DFT results

HSE06 on r²SCAN geometries gives C on Si's site at the extrinsic stacking fault on (111) in SiC (F-43m) (charge 0) (remark: not checked against measurements) a segregation energy (on the site nearest the fault plane, negative if bound) of -0.009 eV and a segregation energy (on the lowest site near the fault, negative if bound) of -0.020 eV. r²SCAN predicts that Cu substituting for Al at the (110) antiphase boundary in Ir-Al compound IrAl (No. 221) (R = 1/2[1-11], after in-plane sliding away from the ideal structure) (remark: not checked against measurements; the reference site may not be converged) has a segregation energy (on the site nearest the fault plane, negative if bound) of 0.776 eV and a segregation energy (on the lowest site near the fault, negative if bound) of 0.399 eV.